Compound; Symmetry; System; Functional; Result
rhombohedral Bi₂RuFeO₆ (bismuth ruthenium iron oxide); R3; +1% biaxial strain in the (0001) plane; PET-OMat-S (machine-learned potential); "strain energy per atom 1.791 meV/atom; mean in-plane stress σ∥ (positive = tensile) 2.162 GPa"
rhombohedral NbBSi₂; R3m; -1.5% biaxial strain in the (0001) plane; PET-OMAD-S (machine-learned potential); "strain energy per atom 2.789 meV/atom; mean in-plane stress σ∥ (positive = tensile) -2.477 GPa"
trigonal ordered Ga₀.₅Al₀.₅N; P3m1; +6.75% shear strain between [11-20] and [1-100]; MACE-MPA-0 (machine-learned potential); "strain energy per atom 16.87 meV/atom; τ 7.252 GPa"
tetragonal SnPbSi₂Ge₄; I4̄; +2% biaxial strain in the (001) plane; PBE; "strain energy per atom 5.866 meV/atom; mean in-plane stress σ∥ (positive = tensile) 1.811 GPa"
rhombohedral YLuO₃ (yttrium lutetium oxide); R3c; -0.75% uniaxial strain along [11-20]; PET-MAD-S 1.6+D3(BJ) (machine-learned potential); "strain energy per atom 0.432 meV/atom; longitudinal stress in uniaxial tension (+) or compression (−) -1.346 GPa"
HfZrO4; P-4m2; +1.5% shear strain between [001] and [110]; PBEsol; "strain energy per atom 0.239 meV/atom; τ 0.447 GPa"
monoclinic lithium metaniobate (LiNbO₃); C2/m; +1.6% uniaxial strain along [100], other dimensions held; PBEsol; "strain energy per atom 1.497 meV/atom; longitudinal stress in uniaxial tension (+) or compression (−) 3.015 GPa"
LaYNb2O8; C2; +3.38% shear strain between [001] and [010]; MACE-MPA-0 (machine-learned potential); "strain energy per atom 1.936 meV/atom; τ 1.347 GPa"
trigonal Hf₃TiNb₂N₆ (hafnium titanium niobium nitride); P3̄m1; -0.75% biaxial strain in the (0001) plane; PET-OMat-S (machine-learned potential); "strain energy per atom 1.502 meV/atom; mean in-plane stress σ∥ (positive = tensile) -2.899 GPa"
trigonal ordered Cd₀.₅Zn₀.₅O; P3m1; +1% biaxial strain in the (0001) plane; MACE-MPA-0 (machine-learned potential); "strain energy per atom 1.283 meV/atom; mean in-plane stress σ∥ (positive = tensile) 1.396 GPa"
trigonal Ag₂PbAsI; P3m1; +1.5% biaxial strain in the (0001) plane; PBE; "strain energy per atom 2.222 meV/atom; mean in-plane stress σ∥ (positive = tensile) 0.838 GPa"
LiLaW2O8; I-4; -2% biaxial strain in the (001) plane; PBEsol; "strain energy per atom 5.999 meV/atom; mean in-plane stress σ∥ (positive = tensile) -3.497 GPa"
I-aurous bromide; I4₁/amd; +1% biaxial strain in the (110) plane; PBE+D3(BJ); "strain energy per atom 0.268 meV/atom; mean in-plane stress σ∥ (positive = tensile) 0.154 GPa"
SiGe; Pmma; -2% biaxial strain in the (100) plane; PBE; "strain energy per atom 9.942 meV/atom; mean in-plane stress σ∥ (positive = tensile) -3.661 GPa"
monoclinic Ni-Cu compound NiCu₅; C2/m; -2% biaxial strain in the (001) plane; EAM (force field); "strain energy per atom 9.267 meV/atom; mean in-plane stress σ∥ (positive = tensile) -6.688 GPa"
B2 nickel monoaluminide; Pm3̄m; +1% biaxial strain in the (001) plane, other dimensions held; MEAM (force field); "strain energy per atom 2.394 meV/atom; mean in-plane stress σ∥ (positive = tensile) 3.119 GPa"